Calculated properties

According to DFT-r2SCAN, the (10-10) surface of Li2Ti3Sb3 (P63/mcm) has a work function φ of 4.51 eV. According to DFT-r2SCAN, a (0001) slab of GdNb3O6 (P6322) has a work function φ of 3.03 eV.